DFT results

According to DFT (r2SCAN), cubic MnCuSb(110) surface [F-43m, #216] (MnCuSb termination above MnCuSb) has a surface energy σ of 0.89 J/m2. According to DFT (r2SCAN), the (001) surface of CaMn2P2 [I4/mmm] (ending in half a plane of Ca over P) has a surface energy σ of 0.64 J/m2. According to DFT (r2SCAN), the (110) surface of A15 Mo3Ga [Pm-3n] (ending in half a plane of Ga over Mo) has a surface energy σ of 2.81 J/m2. At the r²SCAN+U+rVV10 level, monoclinic Fe(BF4)2(110) surface [C2/m, #12] (F termination above F and B) shows a surface energy σ of 0.11 J/m2. According to DFT (r2SCAN), hexagonal SnNbSe2(10-11) surface [P6_3/mmc, #194] (half a plane of Sn termination above Se) has a surface energy σ of 0.83 J/m2. According to r²SCAN+rVV10, the (100) surface of Ca4GeSe5 [I4] (ending in half a plane of GeSe over CaSe) has a surface energy σ of 0.62 J/m2. At the DFT (r2SCAN) level, monoclinic AgCu2O2(SO4)2(001) surface [C2/m, #12] (half a plane of AgO2 termination above S) shows a surface energy σ of 0.28 J/m2. At the DFT (r2SCAN) level, rhombohedral Sc2HfN2(0001) surface [R-3m, #166] (Sc termination above N) shows a surface energy σ of 1.38 J/m2.